Computed values

crystal, space group, functional, result
C₈H₂₄Br₂N₄, "P2₁/c, #14", r²SCAN+rVV10, field gradient Vzz (Br) -6.33 ×10²¹ V/m²; field gradient's asymmetry (Br) 0.65; quadrupole coupling size (Br) 47.3 MHz; highest NQR line (Br) 25.2 MHz
K₃Bi₂ScSe₆, "C2/m, #12", r²SCAN+rVV10, field gradient Vzz (Bi) -1.93 ×10²¹ V/m²; field gradient's asymmetry (Bi) 0.02; quadrupole coupling size (Bi) 19.7 MHz; highest NQR line (Bi) 3.29 MHz; field gradient Vzz (Sc) 0.44 ×10²¹ V/m²; field gradient's asymmetry (Sc) 0.33
ScAu₂Zn₃, "P6/mmm, #191", r²SCAN, field gradient Vzz (Sc) 4.05 ×10²¹ V/m²; field gradient's asymmetry (Sc) 0.00; quadrupole coupling size (Sc) 21.5 MHz; highest NQR line (Sc) 4.62 MHz; field gradient Vzz (Zn) 5.06 ×10²¹ V/m²; field gradient's asymmetry (Zn) 0.55
C₁₈H₁₈O₂S₂, "P2₁/c, #14", r²SCAN+rVV10, field gradient Vzz (O) -14.7 ×10²¹ V/m²; field gradient's asymmetry (O) 0.03; quadrupole coupling size (O) 9.07 MHz; highest NQR line (O) 2.72 MHz; field gradient Vzz (S) -17.8 ×10²¹ V/m²; field gradient's asymmetry (S) 0.98
LaNiGa₂Al₄, "P4/mmm, #123", r²SCAN, field gradient Vzz (La) 7.61 ×10²¹ V/m²; field gradient's asymmetry (La) 0.00; quadrupole coupling size (La) 37.9 MHz; highest NQR line (La) 8.12 MHz; field gradient Vzz (Ni) -0.23 ×10²¹ V/m²; field gradient's asymmetry (Ni) 0.00
La2Ir3AuSi4, P-4m2, r²SCAN, field gradient Vzz (La) 6.68 ×10²¹ V/m²; field gradient's asymmetry (La) 0.49; quadrupole coupling size (La) 33.3 MHz; highest NQR line (La) 6.95 MHz
CsTeF5, Pnma, r²SCAN, field gradient Vzz (Cs) 2.96 ×10²¹ V/m²; field gradient's asymmetry (Cs) 0.26; quadrupole coupling size (Cs) 0.246 MHz; highest NQR line (Cs) 0.052 MHz; field gradient Vzz (Te) -38.2 ×10²¹ V/m²; field gradient's asymmetry (Te) 0.02
TlSrMnCl5, C2/c, r²SCAN+U+rVV10, field gradient Vzz (Mn) 1.73 ×10²¹ V/m²; field gradient's asymmetry (Mn) 0.85; quadrupole coupling size (Mn) 13.8 MHz; highest NQR line (Mn) 3.74 MHz
KCeS2, R-3m, r²SCAN+rVV10, field gradient Vzz (K) -1.24 ×10²¹ V/m²; field gradient's asymmetry (K) 0.00; quadrupole coupling size (K) 1.80 MHz; highest NQR line (K) 0.901 MHz; field gradient Vzz (S) 0.31 ×10²¹ V/m²; field gradient's asymmetry (S) 0.00
ScMgInSn, "Pmmm, #47", r²SCAN, field gradient Vzz (Sc) 0.31 ×10²¹ V/m²; field gradient's asymmetry (Sc) 0.09; quadrupole coupling size (Sc) 1.64 MHz; highest NQR line (Sc) 0.351 MHz; field gradient Vzz (Mg) 0.71 ×10²¹ V/m²; field gradient's asymmetry (Mg) 0.57
Ni₃Pt₄B₂, "C2/m, #12", r²SCAN, field gradient Vzz (B) 0.48 ×10²¹ V/m²; field gradient's asymmetry (B) 0.46; quadrupole coupling size (B) 0.476 MHz; highest NQR line (B) 0.246 MHz
Bi₂OS₂, "P4/nmm, #129", r²SCAN+rVV10, field gradient Vzz (O) -0.99 ×10²¹ V/m²; field gradient's asymmetry (O) 0.00; quadrupole coupling size (O) 0.612 MHz; highest NQR line (O) 0.183 MHz
KNiPS₄, "P4₂/mnm, #136", r²SCAN+rVV10, field gradient Vzz (K) -0.52 ×10²¹ V/m²; field gradient's asymmetry (K) 0.00; quadrupole coupling size (K) 0.755 MHz; highest NQR line (K) 0.378 MHz; field gradient Vzz (P) -0.67 ×10²¹ V/m²; field gradient's asymmetry (P) 0.83
KPbMnBr5, C2/c, r²SCAN+U+rVV10, field gradient Vzz (Mn) 1.37 ×10²¹ V/m²; field gradient's asymmetry (Mn) 0.94; quadrupole coupling size (Mn) 11.0 MHz; highest NQR line (Mn) 2.93 MHz
ZnNi2O3(O2), Pmmn, r²SCAN+U+rVV10, field gradient Vzz (Zn) 12.2 ×10²¹ V/m²; field gradient's asymmetry (Zn) 0.80; quadrupole coupling size (Zn) 35.9 MHz; highest NQR line (Zn) 9.83 MHz; field gradient Vzz (Ni) 3.77 ×10²¹ V/m²; field gradient's asymmetry (Ni) 0.36
Sc₅MoN₆, "C2/m, #12", r²SCAN, field gradient Vzz (Mo) -0.59 ×10²¹ V/m²; field gradient's asymmetry (Mo) 0.68; quadrupole coupling size (Mo) 0.315 MHz; highest NQR line (Mo) 0.088 MHz
As₅Te₇I, "Cm, #8", r²SCAN+rVV10, field gradient Vzz (I) 69.4 ×10²¹ V/m²; field gradient's asymmetry (I) 0.31; quadrupole coupling size (I) 1155 MHz; highest NQR line (I) 340 MHz
MgPd2CuH, P4/mmm, r²SCAN, field gradient Vzz (Mg) -0.50 ×10²¹ V/m²; field gradient's asymmetry (Mg) 0.00; quadrupole coupling size (Mg) 2.39 MHz; highest NQR line (Mg) 0.718 MHz; field gradient Vzz (Pd) 4.12 ×10²¹ V/m²; field gradient's asymmetry (Pd) 0.05
PdAg₂Zn, "P4/mmm, #123", r²SCAN, field gradient Vzz (Pd) -4.51 ×10²¹ V/m²; field gradient's asymmetry (Pd) 0.00; quadrupole coupling size (Pd) 72.0 MHz; highest NQR line (Pd) 21.6 MHz; field gradient Vzz (Ag) 5.75 ×10²¹ V/m²; field gradient's asymmetry (Ag) 0.86
Ni8Si2As, C2/m, r²SCAN, field gradient Vzz (Si) 1.36 ×10²¹ V/m²; field gradient's asymmetry (Si) 0.03; field gradient Vzz (As) -5.50 ×10²¹ V/m²; field gradient's asymmetry (As) 0.56; quadrupole coupling size (As) 41.4 MHz; highest NQR line (As) 21.7 MHz
ZrTa2Ga2, P4/mbm, r²SCAN, field gradient Vzz (Zr) 0.61 ×10²¹ V/m²; field gradient's asymmetry (Zr) 0.00; quadrupole coupling size (Zr) 2.58 MHz; highest NQR line (Zr) 0.774 MHz; field gradient Vzz (Ta) -8.68 ×10²¹ V/m²; field gradient's asymmetry (Ta) 0.04
AlVMoO₇, "Pnma, #62", r²SCAN, field gradient Vzz (Al) 0.31 ×10²¹ V/m²; field gradient's asymmetry (Al) 0.96; quadrupole coupling size (Al) 1.09 MHz; highest NQR line (Al) 0.291 MHz; field gradient Vzz (V) 3.50 ×10²¹ V/m²; field gradient's asymmetry (V) 0.83
BaAu₁₁Ge, "C2/m, #12", r²SCAN, field gradient Vzz (Ba) -2.09 ×10²¹ V/m²; field gradient's asymmetry (Ba) 0.02; quadrupole coupling size (Ba) 11.9 MHz; highest NQR line (Ba) 5.97 MHz; field gradient Vzz (Ge) -9.97 ×10²¹ V/m²; field gradient's asymmetry (Ge) 0.28
Pd₆AlBi, "P4/mmm, #123", r²SCAN, field gradient Vzz (Al) -0.19 ×10²¹ V/m²; field gradient's asymmetry (Al) 0.00; quadrupole coupling size (Al) 0.681 MHz; highest NQR line (Al) 0.204 MHz; field gradient Vzz (Bi) 9.17 ×10²¹ V/m²; field gradient's asymmetry (Bi) 0.00
MgZrTi₂C, "P4/mmm, #123", r²SCAN, field gradient Vzz (C) 0.12 ×10²¹ V/m²; field gradient's asymmetry (C) 0.45
Y₂ScPdGa₃Ge₂, "Amm2, #38", r²SCAN, field gradient Vzz (Y) -1.19 ×10²¹ V/m²; field gradient's asymmetry (Y) 0.34; field gradient Vzz (Sc) -1.01 ×10²¹ V/m²; field gradient's asymmetry (Sc) 0.37; quadrupole coupling size (Sc) 5.35 MHz; highest NQR line (Sc) 1.13 MHz
Ba₂PtGaN, "P2₁/m, #11", r²SCAN+rVV10, field gradient Vzz (Ga) 12.0 ×10²¹ V/m²; field gradient's asymmetry (Ga) 0.59; quadrupole coupling size (Ga) 49.5 MHz; highest NQR line (Ga) 26.2 MHz; field gradient Vzz (N) 1.22 ×10²¹ V/m²; field gradient's asymmetry (N) 0.99
Pt5Cu2Sn, Pbam, r²SCAN, field gradient Vzz (Cu) -1.57 ×10²¹ V/m²; field gradient's asymmetry (Cu) 0.98; quadrupole coupling size (Cu) 8.33 MHz; highest NQR line (Cu) 4.78 MHz; field gradient Vzz (Sn) -9.60 ×10²¹ V/m²; field gradient's asymmetry (Sn) 0.48
Rb₆AgCl₅, "C2/m, #12", r²SCAN+rVV10, field gradient Vzz (Ag) -0.135 ×10²¹ V/m²; field gradient's asymmetry (Ag) 0.19
KBiVCl₆, "P3̄1c, #163", r²SCAN+U+rVV10, field gradient Vzz (Cl) -8.03 ×10²¹ V/m²; field gradient's asymmetry (Cl) 0.78; quadrupole coupling size (Cl) 15.9 MHz; highest NQR line (Cl) 8.69 MHz
Fr₂NaRuF₆, "Fm3̄m, #225", r²SCAN, field gradient Vzz (Fr) 4.07 ×10²¹ V/m²; field gradient's asymmetry (Fr) 0.00; field gradient Vzz (Na) -0.33 ×10²¹ V/m²; field gradient's asymmetry (Na) 0.00; quadrupole coupling size (Na) 0.834 MHz; highest NQR line (Na) 0.417 MHz
Mg₆SnBi₂, "Immm, #71", r²SCAN+rVV10, field gradient Vzz (Sn) 11.2 ×10²¹ V/m²; field gradient's asymmetry (Sn) 0.51; field gradient Vzz (Bi) 24.9 ×10²¹ V/m²; field gradient's asymmetry (Bi) 0.42; quadrupole coupling size (Bi) 254 MHz; highest NQR line (Bi) 41.7 MHz